Simulation summary

HSE run on rutile SnO2 (space group P42/mnm), Co on Sn's site, charge -1, spin 2, about D2h symmetry, nucleus: Sn with 6 O at 2.05 to 2.09 Å, 3.68 Å from the atom with the most spin, mean of 4 alike (remark: the isotropic part lacks core polarization) finished: principal ¹¹⁹Sn hyperfine value (smallest in size) = -1.32 MHz, principal ¹¹⁹Sn hyperfine value (middle in size) = -1.66 MHz, principal ¹¹⁹Sn hyperfine value (largest in size) = -6.04 MHz
DD-PBE0 on HSE06 geometries run on monoclinic zirconium oxide (space group P2₁/c, no. 14), pair made of a Ga substitutional on Zr and a Sc substitutional on Zr, charge -1, spin 1/2, about C1 symmetry, nucleus: Zr with 7 O at 2.05 to 2.28 Å, 2.28 Å from the atom with the most spin (remark: this charge is never the stable one) finished: quadrupole coupling eQVzz/h of ⁹¹Zr = -38.0 MHz, net spin on the atom (in its Voronoi cell) = -0.012 electrons
binary-encounter-Bethe (BEB) theory on G0W0 levels//ωB97X-D3(BJ) run on gaseous RuF5, name: ruthenium pentafluoride (remark: not checked against measurements) finished: peak total electron-impact ionization cross section = 10.3 Å², electron energy at the peak of the ionization cross section = 116 eV
HSE run on H interstitial near the Si(001) interface with HfSiO₄, interface 1 (upper (001) face of Si, against HfSiO₄), 3.7 Å deep in Si, 2 bonded Si neighbours when charged +1, 1 when charged -1 (remark: one site in one model; its depth differs with its charge; this method missed its lab check; includes rebonding) finished: mass-weighted displacement ΔQ between the charge states (+1/-1) = 5.9 amu^½ Å
r²SCAN run on theta-aluminium oxide (space group C2/m, no. 12), diffusion of the C_O-Va_O complex, path: the lowest for long-range travel along one line, charge 0 (remark: depends on the cell's size; not checked against measurements) finished: lowest principal value of the saddle's elastic dipole less the ground state's orientation average (positive if it expands the crystal) = -40.6 eV, middle principal value of the saddle's elastic dipole less the ground state's orientation average (positive if it expands the crystal) = 1.6 eV, highest principal value of the saddle's elastic dipole less the ground state's orientation average (positive if it expands the crystal) = 56.9 eV
r²SCAN run on Si dangling bond back-bonded to three O atoms near the interface of SiO₂ on Si₀.₇₅Ge₀.₂₅(110) strained to Si, 4.3 Å into the amorphous SiO2 from interface 2, total charge 0, reaction: Si• + H2S → Si-SH + H (remark: one path at one site in one model; the bonds that change differ from those named; an end point may not be fully relaxed; may include a change elsewhere in the stack; only one step of a longer route, starting from an intermediate; not checked against measurements) finished: energy of the transition state relative to the neutral dangling bond alone and H2S in the gas = 0.60 eV, energy of the final state relative to the neutral dangling bond alone and H2S in the gas = 0.27 eV
r²SCAN run on H interstitial in 3:1:2 (In:Sn:Zn) amorphous In-Sn-Zn oxide, in charge state +1, bonded as H–O(Sn)(In)2 with O–Sn 2.16 Å and O–In 2.24, 2.48 Å, next O 2.03 Å from H (remark: a learned potential made the glass; this method's wavenumbers just missed their lab check) finished: harmonic O-H stretch wavenumber = 3531 cm-1, O-H bond length = 0.977 Å, Bader charge of H = 0.61 e
DLPNO-CCSD(T)/CBS//B3LYP-D4 plus ωB97M-V/SMD solvation run on the aqueous cleavage of the Al-N bond of Al(OH)2(H2O)-NHAl(OH)2(H2O) (a cluster model of AlN) by HCl, 3 further explicit waters, etchant at 1 mol/L, its parts already together, direct path with no adduct (remark: this method missed its lab check; the metal has fewer neighbors than in many solids, so may react far more easily than its film; the metal may hold too few waters; ωB97M-V's barriers on metals are below measured ones; forms with a further bridge, which can be much lower, were left out) finished: Gibbs energy barrier at 25 °C (largest rise from the reactants or any minimum reached first) = 62.0 kJ/mol, log10 of the Eyring rate per bond in s⁻¹ (25 °C, 1 mol/L of preassociated etchant) = 1.9
HSE06 on r2SCAN geometries run on elemental silicon (Si) (space group Fd3̄m, no. 227), Co_Si at a Lomer edge dislocation, Burgers vector 1/2⟨110⟩, line along ⟨110⟩, glide plane (001), core structure: 5/7 ring, one defect per 15.4 Å of line (remark: the same calculation in r2SCAN missed its lab check; may be much too strong, as the cell's other dislocations add to the shear; the crystal between the cell's cores is strongly sheared) finished: binding energy to the dislocation (positive if they attract, charge 0) = 0.86 eV
r2SCAN ΔSCF on r2SCAN+rVV10 geometries run on clean (1̄11) face of HfO₂ in the monoclinic phase, C atom (bonded to 2 O and C, and to O of the surface) of intact adsorbed CF3COOH, surface coverage 0.76 nm⁻² (remark: its lab check passed, but had no case like this; at best metastable, as a reacted form is lower; a bond of the surface opens) finished: core-level C 1s binding energy (from the vacuum level of the adsorbate-free surface, calibrated to one measured line) = 294.81 eV
HSE run on Cd1 Mg3 Te4 (space group P4̄3m, no. 215), interstitial Ag, atomically ordered alloy finished: distance from the Ag atom to its nearest neighbour, Te (charge +1) = 2.84 Å
rev-vdW-DF2 run on CH₂OH(ads) on HfSi(210) (Si-term., b < c < a) finished: shortest bond from adsorbate C to surface Si = 1.97 Å, shortest bond from adsorbate O to surface Hf = 2.23 Å, C-H bond length within the adsorbate = 1.10 Å, C-O bond length within the adsorbate = 1.48 Å, O-H bond length within the adsorbate = 0.97 Å
HSE06 ΔSCF on r2SCAN+rVV10 geometries run on Si₀.₅Ge₀.₅(100)(2×1) surface with one hydrogen atom bonded to each end of every dimer, O atom (in C4H9O; bonded to C, and to Si of the surface) of reacted tBuOH (split into C4H9O (on Si) and H (on Ge)), surface coverage 0.82 nm⁻² (remark: not checked against measurements; one random arrangement of the alloy; other products may be lower) finished: core-level O 1s binding-energy shift (relative to O bonded to H and C in gaseous tBuOH) = -2.20 eV
rev-vdW-DF2 run on bare W(110), band of the bend of CH bonded to two C and three W (mixed with the C-C stretch of CH bonded to two C and two W; bend of CH bonded to two C and W; the 2nd highest in wavenumber of 3 such; one mode per cell) at the reacting site after the step RuCp2 → Ru(C5H5)* + C5H5*, 1.1 nm² cell (remark: not checked against measurements; the product may have lower forms) finished: infrared intensity (per cell, field normal to the surface) = 0.0 km/mol
HSE run on rhombohedral antimony tritelluride, interstitial P (remark: an unsure finite-size correction; a lower state may be missing; spin-orbit coupling matters here, and is left out; a charge may not be stable; this method missed its lab check) finished: transition level above valence band (+1/0) = 0.00 eV, transition level below conduction band (+1/0) = 0.47 eV
HSE run on MgZnO2 (space group Pmc21), Cd on Zn's site, an ordered alloy finished: distance from the Cd atom to its nearest neighbour, O (charge 0) = 2.14 Å, displacement of the Cd atom from the lattice site (charge 0) = 0.03 Å
HSE06 on r2SCAN geometries run on amorphous indium-zinc oxide (2:1 In:Zn), O atom (bonded to 3 In and 1 Zn at 2.04 to 2.35 Å), defect-free, melt-quenched sample 6 (remark: such values missed their lab check; a learned potential made the glass) finished: quadrupole coupling C_Q of ¹⁷O = 2.20 MHz
harmonic transition-state theory on optB88-vdW//rev-vdW-DF2 run on the reaction Ta(CH3)3Cl2* → Ta(CH3)2Cl2* + CH3* on Al-terminated Al3Ta(110) precovered with 3.6 CH3CH(CH2)CH3 per nm², 1.4 nm² cell (remark: the same calculation in rev-vdW-DF2 missed its lab check on clean surfaces' barriers; may be too fast, as any rise to the separated fragments isn't counted; DFT didn't follow the whole path) finished: log10 of the forward rate constant in s⁻¹ (200 °C) = -0.6, log10 of the forward rate constant in s⁻¹ (300 °C) = 1.6, log10 of the forward rate constant in s⁻¹ (400 °C) = 3.1, log10 of the reaction probability per collision from the gas (300 °C, if the layer doesn't block it) = -10.2
HSE run on Hf₀.₅Zr₀.₅O₂ in the polar orthorhombic Pca2_1 structure with Ca replacing 3.12% of the cations and O vacancies on 1.56% (compensating) and 1.56% (uncompensated) of the O sites, 0 GPa, Zr₁₆Hf₁₅CaO₆₂ quasirandom supercell, single configuration (remark: not checked against measurements) finished: mean static permittivity (at fixed strain) = 23.5, mean optical permittivity = 4.66, static permittivity along the long axis a (at fixed strain) = 20.7, static permittivity along b (at fixed strain) = 24.8, static permittivity along the polar axis c (at fixed strain) = 25.1
HSE run on substitutional C on an O site with added H near the amorphous HfO₂/amorphous InGaZnO₄ interface, distance from interface 1 into the amorphous InGaZnO₄: 0.9 Å (remark: one site in one model; includes a wider rearrangement of the stack; not checked against measurements) finished: binding energy (positive if bound) relative to a free H atom (charge +2 before and after) = 0.92 eV, binding energy (positive if bound) relative to a free H atom (charge +1 before and after) = 2.51 eV, binding energy (positive if bound) relative to a free H atom (charge 0 before and after) = 1.71 eV, binding energy (positive if bound) relative to a free H atom (charge -1 before and after) = 4.24 eV
HSE06 ΔSCF on r2SCAN+rVV10 geometries run on bare (100)-oriented germanium surface with asymmetric dimers in a primitive (2×2) pattern, Cl atom (in Cl3Zr; bonded to Zr; one of 2 alike) of the adsorbed product of the step ZrCl4 → ZrCl3* + Cl*, surface coverage 0.78 nm⁻² (remark: not checked against measurements; the product may have lower forms) finished: core-level Cl 2p3/2 binding-energy shift (relative to Cl bonded to Zr in gaseous ZrCl4) = -2.97 eV
HISS run on hafnium zirconate (HfZrO₄) (space group Pc, no. 7), interstitial N, net magnetization 0 μB (q = +3), 1 μB (q = +2), metastable geometry for q = +3 (remark: such values missed their lab check) finished: emission width at 0 K (electron capture at charge +3) = 0.53 eV
binary-encounter-Bethe (BEB) theory on G0W0 levels//ωB97X-D3(BJ) run on gaseous Si(iPr)Cl3, name: trichloro(isopropyl)silane (remark: this method missed its lab check) finished: peak total electron-impact ionization cross section = 21.5 Å²
HSE run on zinc-blende ZnS, Sr substitutional on Zn (remark: not converged with the cell's size; the host's gap may be too narrow) finished: transition level above valence band (+1/0) = 0.16 eV, transition level below conduction band (+1/0) = 3.22 eV